monoclinic hafnium oxide (space group #14), substitutional Br on the O site (BrO), charge 0, spin 1/2, on the O site with 3 Hf at a mean 2.08 Å, about C1 symmetry, nucleus: Hf with 7 O at 2.05 to 2.26 Å, 5.48 Å from the atom with the most spin; DFT-HSE06 (remark: hardly checked against measurements for such a metal; the orbital term is left out, and may be large; the isotropic part lacks core polarization); principal component of A(¹⁷⁷Hf) with the smallest absolute value 10.9 MHz; ¹⁷⁷Hf HFC principal value A$_{ii}$ (second largest in magnitude) 11.5 MHz; largest-magnitude principal value of the ¹⁷⁷Hf hyperfine tensor 11.8 MHz
zircon-type hafnium silicate, B–N complex (BSi–NO), charge -1, spin 1/2, about Cs symmetry, nucleus: Hf with 7 O at 2.11 to 2.36 Å and 1 N at 2.24 Å, 2.24 Å from the atom with the most spin; DFT-HSE06 (remark: the isotropic part lacks core polarization); principal component of A(¹⁷⁷Hf) with the smallest absolute value -19.9 MHz; ¹⁷⁷Hf HFC principal value A$_{ii}$ (second largest in magnitude) -20.3 MHz; largest-magnitude principal value of the ¹⁷⁷Hf hyperfine tensor -21.7 MHz
ordered Hf$_{0.5}$Zr$_{0.5}$O$_{2}$ (space group #7), La–N complex (LaZr–NO), polar orthorhombic phase, Hf and Zr in alternate (001) planes, charge +1, spin 1/2, on the O site with 2 Hf and 2 Zr at a mean 2.19 Å, about C1 symmetry, nucleus: Hf with 7 O at 1.99 to 2.45 Å and 1 N at 2.14 Å, 2.14 Å from the atom with the most spin; DFT-HSE06 (remark: the isotropic part lacks core polarization); principal component of A(¹⁷⁷Hf) with the smallest absolute value -16.6 MHz; ¹⁷⁷Hf HFC principal value A$_{ii}$ (second largest in magnitude) -17.2 MHz; largest-magnitude principal value of the ¹⁷⁷Hf hyperfine tensor -18.2 MHz